{"compound": "β-USi2", "space_group": "P6/mmm", "system": "+2% biaxial strain in the (10-10) plane", "method": "DFT (PBEsol)", "D(E) averaged from about 0.2 eV below to about 0.2 eV above EF [states/eV per atom]": 1.820, "mean Fermi velocity ⟨vF⟩ [10⁵ m/s]": 1.721, "spin polarization ratio near the Fermi energy [%]": 45.81, "maximum site-projected spin moment [μ_B]": 1.333, "ΔE vs. the undeformed cell [meV per atom]": 7.101, "average in-plane stress (σxx + σyy)/2 (tensile > 0) [GPa]": 3.359}